## homogeneous gas-phase protolytic reaction between Rh(CH2CHCH2)(CO)2 and N2H4 producing Rh(NH2NH)(CO)2 and CH3CHCH2
ωB97X-D3(BJ) results
Rh-N distance (new bond, first product): 2.01 Å
Rh–N Mayer bond order in the first product (new bond): 1.17
Hirshfeld partial charge on the Rh atom of the first product: 0.15 e
H–C internuclear separation for the new bond in the second-listed product: 1.10 Å
MBO(H–C) for the new bond in the second product: 0.96

## gaseous Rh(iPr-amd)(CO)2, name: dicarbonyl(N,N'-diisopropylacetamidinato)rhodium
ωB97X-D3(BJ) results
center-to-ligand Rh-N separation: 2.075 Å
center-to-ligand Rh-C separation: 1.865 Å
θ(C–Rh–C): 91 deg
smallest angle between Rh–C and Rh–N bonds at the same Rh atom: 102 deg
maximum C-Rh-N angle: 166 deg
θ(N–Rh–N): 64 deg

## gaseous Rh(Me-amd)2⁻, singlet, anion of: bis(N,N'-dimethylacetamidinato)rhodium
ωB97X-D3(BJ) results
center-to-ligand Rh-N separation: 2.109 Å
minimum bond angle θ(N–Rh–N): 62 deg
θ_max(N–Rh–N): 180 deg

## gaseous Rh(NH2)(chd)⁻, doublet, anion of: amido(1,3-cyclohexadiene)rhodium
ωB97X-D3(BJ) results
interatomic distance d(Rh-N): 2.011 Å
shortest center-to-ligand Rh-C distance: 2.117 Å
max. central atom-ligand distance d(Rh-C): 2.233 Å
N-Rh-chd angle: 155 degrees

## gas-phase protolysis Rh(cod)Cp + N2H4 → Rh(NH2NH)(cod) + CpH, cod: 1,5-cyclooctadiene
ωB97X-D3(BJ) results
Rh-N distance (new bond, first product): 1.99 Å
Rh–N Mayer bond order in the first product (new bond): 1.17
Hirshfeld partial charge on the Rh atom of the first product: 0.28 e
H–C internuclear separation for the new bond in the second-listed product: 1.11 Å
MBO(H–C) for the new bond in the second product: 0.92